* Mn2IrTe6 (P-31m), 193Ir Mössbauer spectrum: r2SCAN+rVV10 δ_IS (Ir, rel. to Ir metal) -0.95 mm/s